Computed values

Formula; Functional; Result
O* on strained Ir(111) (ε = -5%); r2SCAN (VASP, free layers: 2, k points: 12, layers: 4, spin orbit: False); "adsorption energy of oxygen at a coverage of 1/4 ML -1.41 eV; O adsorption energy (θ = 1/4 → 1/2 ML) -1.07 eV; work-function change Δφ at 1/4 monolayer 0.39 eV; out-of-plane O vibration frequency at 1/4 monolayer 546 cm^-1"
O on Al–Mg–Al(111) under +10.8% strain; PET-MAD (a learned potential); "adsorption energy of oxygen at a coverage of 1/4 ML -5.27 eV; O adsorption energy (θ = 1/4 → 1/2 ML) -5.65 eV; E_ads(O) from 1/2 to 1 ML -6.39 eV; out-of-plane O vibration frequency at 1/4 monolayer 324 cm^-1"